## germanium, nearest-neighbor V_Ge–Bi_Ge pair, spin state with total moment 1 μB for defect charge -2 and 0 μB for defect charge -3
HISS results
remark: such values missed their lab check
luminescence band width at 0 K for capture of an electron by the defect with charge -2: 0.09 eV
full width at half maximum of the emission band at 0 K for hole capture at charge -3: 0.05 eV

## Si2N2O (Cmc21), Zn on Si's site, net spin 3 μB at charge +1 and 2 μB at charge 0, in a metastable form at charge 0
hybrid DFT (HSE06) results
remark: the spin is unsure; such values missed their lab check
luminescence band width at 0 K for capture of an electron by the defect with charge +1: 0.51 eV

## m-hafnium oxide, nearest-neighbor V_O–Nb_Hf pair, 4-fold Hf-coordinated O site, mean distance 2.20 Å, total magnetic moment 0 μB for q = +1 and 1 μB for q = 0
DFT (r2SCAN) results
remark: such values missed their lab check
luminescence band width at 0 K for capture of an electron by the defect with charge +1: 0.47 eV

## diamond cubic Si (Fd-3m), Re on Si's site, net spin 1 μB at charge 0 and 0 μB at charge -1
DFT (r2SCAN) results
remark: such values missed their lab check
luminescence band width at 0 K for capture of an electron by the defect with charge 0: 0.10 eV
full width at half maximum of the emission band at 0 K for hole capture at charge -1: 0.09 eV